DFT results

When the reaction HfCl4 → HfCl3* + Cl* at a full inhibitor layer of 1,2,4-triazole (bound by triazole + OH* → C2H2N3* + H2O; 4.2 per nm²), less one molecule per cell, on amorphous HfO2 with 6.7×10¹⁴ OH/cm² (1.19 nm² surface unit cell, gas-phase pressure of 10 Pa) is calculated with transition-state theory on optB88-vdW//r2SCAN+rVV10 (remark: not checked against measurements; an unconfirmed saddle; one patch of a glass that a learned potential made; the product can fall back, so it assumes a further step that takes 1 s; with estimated vibrations), the log10 of the net rate per site in s⁻¹ at 150 °C, ignoring competing reactions is -0.5, the log10 of the net rate per site in s⁻¹ at 250 °C, ignoring competing reactions is -0.5 and the log10 of the net rate per site in s⁻¹ at 350 °C, ignoring competing reactions is -2.3.